rev-vdW-DF2 predicts that alpha-lead(II) oxide (under biaxial strain of -1.5% in the (001) plane) has a lowest optical phonon at the zone centre (negative if imaginary) of 82.50 cm⁻¹.

GGA-PBEsol gives C1 Mo1 Si1 V1 [P3m1] a lowest optical phonon at the zone centre (negative if imaginary) of 209.7 cm⁻¹.

GGA-PBE gives TiO2 (titanium dioxide) [P42/mnm] (same cell size and shape as GeO2) a lowest optical phonon at the zone centre (negative if imaginary) of 15.24 cm⁻¹, a mean electronic relative permittivity of 7.799 and a long-wavelength refractive index (mean over directions) of 2.793. Experimentally, unstrained TiO2 (rutile, P42/mnm) has an electronic permittivity of 7.37 (weighted mean over directions) and a refractive index of 2.7 (visible).

GGA-PBEsol gives Ag3 As2 Ca3 P1 [P-6] a lowest optical phonon at the zone centre (negative if imaginary) of 80.53 cm⁻¹.

r²SCAN gives Cs1 N2 [I4/mmm] (same cell size and shape as CsO2) a lowest optical phonon at the zone centre (negative if imaginary) of 205.4 cm⁻¹.

MACE-MPA-0 (machine-learned potential) gives As1 In6 P5 [Cm] a lowest optical phonon at the zone centre (negative if imaginary) of 40.88 cm⁻¹.

LDA gives PbSe (lead selenide) [Cmcm] (under uniaxial strain of +2.4% in the [100] direction, other dimensions fixed) a lowest optical phonon at the zone centre (negative if imaginary) of 30.77 cm⁻¹.

GGA-PBEsol predicts that Ag1 Au1 Cd2 [Fm-3m] (same cell size and shape as AuAgZn2) has a lowest optical phonon at the zone centre (negative if imaginary) of 144.4 cm⁻¹.

MACE-MPA-0 (machine-learned potential) predicts that In2GeSiO7 [Cm] has a lowest optical phonon at the zone centre (negative if imaginary) of 96.11 cm⁻¹.

PET-OMAD-S (machine-learned potential) gives W4Mo [R-3m] (-1% biaxial strain in the (0001) plane) a lowest optical phonon at the zone centre (negative if imaginary) of 156.9 cm⁻¹.

r²SCAN predicts that Hg1 Mo1 Ta2 [Fm-3m] (at p = 4 GPa) has a lowest optical phonon at the zone centre (negative if imaginary) of 124.3 cm⁻¹.

SevenNet-l3i5 (machine-learned potential) gives Ge2 Hf1 O8 Si1 [P3] a lowest optical phonon at the zone centre (negative if imaginary) of -43.81 cm⁻¹.

CHGNet 0.3.0 (machine-learned potential) gives double hexagonal close-packed magnesium a lowest optical phonon at the zone centre (negative if imaginary) of 59.56 cm⁻¹.

GGA-PBEsol predicts that Al3 Ga1 N4 [Pm] has a lowest optical phonon at the zone centre (negative if imaginary) of 171.5 cm⁻¹, a mean electronic relative permittivity of 4.837 and a long-wavelength refractive index (mean over directions) of 2.199.

GGA-PBEsol predicts that CrB-type SrSi [Cmcm] has a lowest optical phonon at the zone centre (negative if imaginary) of 110.1 cm⁻¹.

MACE-MPA-0 (machine-learned potential) predicts that a freestanding sheet of NbSe2 (niobium diselenide) (in-plane strain: +0.75%, biaxial) has a lowest optical phonon at the zone centre (negative if imaginary) of 109.9 cm⁻¹.